[r2SCAN meta-GGA] SrNbO3 [Pnma], (010) surface: adsorption energy of whole CH4 in r2SCAN = -0.15 eV